Calculated properties

CoPd4Ni2Au (P4mm) was studied in MACE-MPA-0 (machine-learned potential), where its volume equals 14.2 Å³/atom. Within TM, Sc3Ru2Ga (P4/mmm) (under biaxial strain of -1% in the (001) plane) is found to have a volume of 16.8 Å³/atom. As2NbTe3 (P-3m1) was studied in r2SCAN+rVV10, where its volume equals 25.6 Å³/atom. CaMnSb2 (P4/nmm) was studied in DFT (PBEsol), where its volume equals 24.0 Å³/atom.